| crystal | symmetry | system | method | theoretical VBM–CBM gap [eV] |
|---|---|---|---|---|
| Ca1 Si2 Zn2 | I4/mmm, tetragonal | - | SCAN | 0.00 |
| Bi2 Cr1 In1 O6 | R3, rhombohedral | - | B3PW91 | 3.37 |
| Ag1 Bi1 Sr1 | I4$_{1}$md, tetragonal | external pressure of 1 GPa | rVV10 | 0.00 |
| Bi1 Fe1 V1 | P6$_{3}$/mmc, hexagonal | - | r²SCAN | 0.00 |